Q: What does r2SCAN meta-GGA give for Sr3Al2O6 (I4/mmm) (600 K)?
A: The lattice thermal conductivity (a) is 5.3 W/(m K), the lattice thermal conductivity (b) is 5.3 W/(m K) and the lattice thermal conductivity (c) is 3.3 W/(m K).

Q: What does HSE06+SOC give for electrons in Cu2HgGeTeS3 (Cm)?
A: The highest power factor over relaxation time (with a coefficient of at least 100 microvolt per K, 300 K) is 1.4 ×10¹⁰ W/(m K² s), the highest power factor over relaxation time (with a coefficient of at least 100 microvolt per K, 600 K) is 7.9 ×10¹⁰ W/(m K² s) and the highest power factor over relaxation time (with a coefficient of at least 100 microvolt per K, 900 K) is 17 ×10¹⁰ W/(m K² s).

Q: What does r2SCAN+rVV10 give for Ba6Te3SeS2 (C2/m) (300 K)?
A: The lattice thermal conductivity within one 100 nm grain (a) is 2.2 W/(m K), the lattice thermal conductivity within one 100 nm grain (b) is 2.1 W/(m K) and the lattice thermal conductivity within one 100 nm grain (c) is 2.5 W/(m K).

Q: What does r2SCAN meta-GGA give for Ca2TeO5 (C2/c) (600 K)?
A: The median free path (heat carriers) is 11 nm, the median speed (heat carriers) is 3.7 km/s and the median lifetime (heat carriers) is 2.4 ps.

Task: estimate the r2SCAN+U result for Sr2Mn(OH)6 (P21/c).
Answer: rms displacement along one axis at 298 K (Sr) 0.100 Å, rms displacement along one axis at 298 K (Mn) 0.095 Å, rms displacement along one axis at 298 K (O) 0.115 Å and rms displacement along one axis at 298 K (H) 0.169 Å

Q: What does r2SCAN+U+rVV10 give for FeF4 (P21/c) (300 K)?
A: The cubic forces at classical thermal displacements percent of harmonic is 18, the four phonon percent of heat carrying phonons scattering is 18 and the tunnelling percent of conductivity is 14.

Task: estimate the r2SCAN meta-GGA result for Na5PuO6 (C2/m).
Answer: energy above hull 0.0 meV/atom, cohesive energy 4.30 eV/atom, density 4.95 g/cm³ and formation energy with spin-orbit coupling -2.220 eV/atom

Task: estimate the HSE06+SOC result for holes in Ba2CaTeO6 (Fm-3m).
Answer: Seebeck coefficient at 300 K (doping 1e+18 per cm³) 752 μV/K, Seebeck coefficient at 300 K (doping 1e+19 per cm³) 554 μV/K, Seebeck coefficient at 300 K (doping 1e+20 per cm³) 357 μV/K and Seebeck coefficient at 300 K (doping 1e+21 per cm³) 169 μV/K